HfLuC<sub>2</sub> [R-3m]; r²SCAN, from the Fermi surface; mean plasma frequency 6.31 eV
(210)-oriented ZnSc<sub>3</sub>C surface [Pm-3m]; r²SCAN; surface energy 1.61 J/m2
GeBrF [Pna2<sub>1</sub>]; r²SCAN; shear modulus 7 GPa; Young's modulus 16 GPa
La<sub>2</sub>Ba<sub>3</sub>Ge<sub>2</sub>Se<sub>4</sub> [P6<sub>3</sub>/mmc]; r²SCAN+rVV10; volume 30.9 Å³/atom